First-principles data

## monoclinic HfO2 (P21/c, #14), mercury dopant on a hafnium site, spin state with total moment 0 μB for defect charge 0 and 1 μB for defect charge -1
HISS results
remark: a lower electronic state was found; such values missed their lab check
E_rel (q = 0, from the q = -1 geometry): 2.41 eV
E_rel (q = -1, from the q = 0 geometry): 4.56 eV